{"compound": "oxygen vacancy with incorporated chlorine near the interface between amorphous SiO2 and the amorphous InGaZnO4 beneath it", "system": "within non-crystalline InGaZnO4, 0.8 Å from interface no. 1", "method": "HSE06", "remark": "one site in one model; this method missed its lab check", "isotropic hyperfine coupling constant A_iso of the 17O nucleus with the most spin density, charge state +2 [MHz]": -29.0}